DFT results

We ran DFT-r2SCAN on the B_Rh–Rh_B double antisite in CaRh2B2 [#70] (charge: 0) and found that its energy cost of swapping two nearby atoms is 2.93 eV. When a Ta interstitial defect in ZnTe [#216] is calculated with r2SCAN+rVV10 with HSE06 band edges, the zero-phonon transition energy for hole capture by the q = +1 defect is 1.25 eV, the lattice reorganization energy λ (h⁺ capture, initial q = +1) is 0.25 eV, the mean energy of the phonons coupled to hole capture by a centre of charge +1 is 17 meV, the lower bound on the Huang–Rhys factor S for hole capture in charge state +1 is 14.9, the classical hole capture barrier from the configuration coordinate diagram (initial charge +1) is 1.00 eV and the PL band maximum ħω_max for radiative capture of a VBM hole in charge state +1 is 1.00 eV. We ran DFT-r2SCAN on the Ba2CaWN4 (101) surface [#70] (outermost layer Ba, subsurface Ca) and found that its half the trace of the surface stress tensor (tensile positive) is 0.4 N/m. When the Ca5Ge3 (112) surface [#140] (outermost layer 2 Ca, subsurface Ca) is calculated with DFT-r2SCAN, the work function Φ is 2.37 eV. We ran DFT-r2SCAN on the Cu2InGaSe4 (102) surface [#82] (outermost layer half a layer of Se, subsurface Cu2InGaSe2, from the bulk band edges) and found that its ionization potential (IP) is 4.95 eV. We ran DFT-r2SCAN on the Ni20AlB14 (111) surface [#225] (outermost layer B, subsurface 3 Ni) and found that its half the trace of the surface stress tensor (tensile positive) is 3.4 N/m. When a random alloy of Cu1.917Ag1.083PSe4 [Pmn21] is calculated with DFT-r2SCAN, the formation enthalpy is -0.17 eV per atom. We ran r2SCAN with HSE06 band edges on an O monovacancy in Mg2Te2O7 [#8] (Wyckoff position 4b (0.39, 0.19, 0.68), chemical potentials fixed by the host's decomposition products) (remark: further charges may be stable; From another starting structure this defect rearranged the whole cell, so a lower form exists, its energies are upper limits, and its levels may be wrong) and found that its formation energy (EF = Eg/2) is 0.84 eV.